Simulation summary

With HSE06, we obtain for an adatom of Y on free-standing monolayer 2H-MoSe2 (remark: the same atoms are lower as another defect; such sites, shapes and spins missed their lab check) an elevation of the yttrium atom above the sheet's outer plane of atoms with charge +1 of 1.93 angstrom, a Bader charge of the Y atom in charge state +1 of 1.35 e, a d_min(Y–Se) in charge state 0 of 2.72 angstrom, an elevation of the yttrium atom above the sheet's outer plane of atoms with charge 0 of 1.94 angstrom, a Bader charge of the Y atom in charge state 0 of 1.20 e and a d_min(Y–Se) in charge state -1 of 2.68 angstrom.